Calculated properties

Crystal; Symmetry; Method; Enthalpy of formation [eV/atom]
AgGe2AsS6; No. 15; DFT-r2SCAN; -0.2